Compound, Symmetry, expt., Functional, Result
CaMn(HAsO4)2·2H2O, P-1, -, HSE06 hybrid DFT, max abs(m) in Mn atomic spheres 4.27 μB
CaMg5Ag2, Immm, -, r2SCAN meta-GGA, mean net atomic charge of Ca from Bader analysis 1.40 e; mean net atomic charge of Mg from Bader analysis 1.02 e; mean net atomic charge of Ag from Bader analysis -3.26 e
SrIrAl9, P63/mmc, -, r2SCAN meta-GGA, mean atomic volume 18.6 Å^3/atom
Tl2Ba2CaCu2O8, I4/mmm, bulk modulus 120 GPa (adiabatic), r2SCAN meta-GGA, slope of ln(magnetic moment) vs. ln(volume) 1.97; bulk modulus −V(∂P/∂V) 91.4 GPa